First-principles data

| crystal | space group | system | theory | remark | result |
|---|---|---|---|---|---|
| MgZnTe2 | I-42d | +1% biaxial strain in the (110) plane | DFT (LDA) | - | energy relative to the unstrained cell 1.278 meV/atom; mean in-plane stress, positive in tension 0.764 GPa |
| MgZnSe₂ | R3m | biaxial ε∥ = -2.4%, (0001) plane | SevenNet-l3i5 (machine-learned potential) | - | energy relative to the unstrained cell 8.022 meV/atom; mean in-plane stress, positive in tension -2.173 GPa |
| MgV2S6 | C2/m | -1.5% biaxial strain in the (001) plane | DFT (PBEsol) | - | energy relative to the unstrained cell 2.011 meV/atom; mean in-plane stress, positive in tension -0.964 GPa |
| cubic calcium fluoride | - | applied [110]–[001] shear of +3.38% | AM05 | - | energy relative to the unstrained cell 1.579 meV/atom; shear stress 1.121 GPa |
| Sr3Al2O6 | I4/mmm | +0.8% biaxial strain in the (001) plane | DFT (PBEsol) | - | energy relative to the unstrained cell 1.414 meV/atom; mean in-plane stress, positive in tension 2.413 GPa |
| 2H-SiC | P63mc | -0.75% biaxial strain in the (11-20) plane | r2SCAN+rVV10 | - | energy relative to the unstrained cell 2.183 meV/atom; mean in-plane stress, positive in tension -4.472 GPa |
| AuCuF₆ | R-3 | applied [0001]–[11-20] shear of +3% | DFT (r2SCAN) | - | energy relative to the unstrained cell 1.143 meV/atom; shear stress 0.865 GPa |
| NbAsP | C2/m | +3.6% shear strain between [001] and [010] | SevenNet-0 (machine-learned potential) | - | energy relative to the unstrained cell 2.963 meV/atom; shear stress 1.527 GPa |
| molybdenum dinitride | P-6m2 | biaxial ε∥ = -2%, (0001) plane | DFT (r2SCAN) | - | energy relative to the unstrained cell 16.95 meV/atom; mean in-plane stress, positive in tension -14.32 GPa |
| Cd₂Hg₂ZnS₅ | R3m | biaxial ε∥ = +0.75%, (0001) plane | DFT (r2SCAN) | - | energy relative to the unstrained cell 0.814 meV/atom; mean in-plane stress, positive in tension 0.710 GPa |
| In₄GaPAs₄ | Imm2 | -0.8% [010] uniaxial strain | DFT (r2SCAN) | - | energy relative to the unstrained cell 0.472 meV/atom; uniaxial stress, positive in tension -0.710 GPa |
| AgLi₂LaP₂ | P-3m1 | +3% strain along [0001], no Poisson relaxation | PBEsol+D3(BJ) | - | energy relative to the unstrained cell 7.172 meV/atom; uniaxial stress, positive in tension 4.429 GPa |
| Ta₂GaC MAX phase | - | (0001)-plane biaxial strain: +2.4%, cell clamped out of plane | SevenNet-l3i5 (machine-learned potential) | - | energy relative to the unstrained cell 18.42 meV/atom; mean in-plane stress, positive in tension 8.131 GPa |
| ilmenite-type MgGeO3 | R-3 | -1% uniaxial strain along [0001] | r2SCAN+D3(BJ) | - | energy relative to the unstrained cell 0.873 meV/atom; uniaxial stress, positive in tension -2.918 GPa |
| Cs₃Rb₂CuSb₂ | R-3m | applied [0001]–[11-20] shear of +4.5% | rev-vdW-DF2 | - | energy relative to the unstrained cell 1.181 meV/atom; shear stress 0.197 GPa |
| Ag₂CdSiSeTe₃ | Cm | biaxial ε∥ = -3.6%, (100) plane | DFT (PBEsol) | - | energy relative to the unstrained cell 16.56 meV/atom; mean in-plane stress, positive in tension -2.417 GPa |
| Mg₂Pb₃S₅ | R-3m | +2% strain along [1-100], no Poisson relaxation | DFT (PBEsol) | - | energy relative to the unstrained cell 2.670 meV/atom; uniaxial stress, positive in tension 1.871 GPa |
| Sc3GaN4 | Pmmm | +1.6% biaxial strain in the (010) plane | PET-OMat-S (machine-learned potential) | - | energy relative to the unstrained cell 6.489 meV/atom; mean in-plane stress, positive in tension 5.629 GPa |
| alpha-quartz silica | P3₂21 | biaxial ε∥ = +1%, (0001) plane | non-SCC DFTB (tight binding) | - | energy relative to the unstrained cell 0.569 meV/atom; mean in-plane stress, positive in tension 0.730 GPa |
| Ti₃Pt | Pm-3n | biaxial ε∥ = +2%, (111) plane | MEAM (force field) | - | energy relative to the unstrained cell 6.165 meV/atom; mean in-plane stress, positive in tension 2.952 GPa |
| anatase titanium dioxide | - | -0.8% [001] uniaxial strain | Buckingham (force field) | - | energy relative to the unstrained cell 0.384 meV/atom; uniaxial stress, positive in tension -1.365 GPa |
| Al4PAs2Sb | R3m | +3% uniaxial strain along [0001] | DFT (r2SCAN) | - | energy relative to the unstrained cell 8.802 meV/atom; uniaxial stress, positive in tension 3.942 GPa |
| BiSb₃O₈ | C2 | biaxial ε∥ = +2%, (001) plane | DFT (r2SCAN) | - | energy relative to the unstrained cell 7.611 meV/atom; mean in-plane stress, positive in tension 4.584 GPa |
| Mg₂Co₃Ga | R-3m | (0001)-plane biaxial strain: +2%, cell clamped out of plane | hybrid DFT (HSE06) | doubtful | energy relative to the unstrained cell 8.662 meV/atom; mean in-plane stress, positive in tension 4.328 GPa |
| AuPS₂ | Cm | +1.6% [001] uniaxial strain | PBEsol+D3(BJ) | - | energy relative to the unstrained cell 0.714 meV/atom; uniaxial stress, positive in tension 0.749 GPa |
| β′-MoO3 | P21/c | +4.5% shear strain between [010] and [001] | DFT (PBEsol) | - | energy relative to the unstrained cell 4.238 meV/atom; shear stress 2.176 GPa |
| SrZnOTe | P6₃mc | biaxial ε∥ = -0.75%, (10-10) plane | DFT (r2SCAN) | - | energy relative to the unstrained cell 0.758 meV/atom; mean in-plane stress, positive in tension -0.697 GPa |
| Cs₂KNaOI₂ | Immm | biaxial ε∥ = +1.2%, (001) plane | DFT (PBEsol) | - | energy relative to the unstrained cell 1.329 meV/atom; mean in-plane stress, positive in tension 0.470 GPa |
| rock-salt yttrium nitride | - | -1.5% [001] uniaxial strain | PET-OMAD-S (machine-learned potential) | - | energy relative to the unstrained cell 3.295 meV/atom; uniaxial stress, positive in tension -5.035 GPa |
| A15 tungsten | - | +0.5% [110] uniaxial strain | MACE-MPA-0 (machine-learned potential) | - | energy relative to the unstrained cell 0.217 meV/atom; uniaxial stress, positive in tension 0.858 GPa |
| chalcopyrite magnesium silicon phosphide | - | +2% [100] uniaxial strain | DFT (r2SCAN) | - | energy relative to the unstrained cell 2.113 meV/atom; uniaxial stress, positive in tension 1.666 GPa |
| ScAl₃N₄ | R3m | (0001)-plane biaxial strain: +1.5%, cell clamped out of plane | PET-MAD-S 1.6 (machine-learned potential) | - | energy relative to the unstrained cell 6.985 meV/atom; mean in-plane stress, positive in tension 6.378 GPa |